Calculated properties

When 4H-SiC (P63mc) is calculated with MACE-MPA-0 (machine-learned potential), the E − E(P3m1) is 1.40 meV atom⁻¹.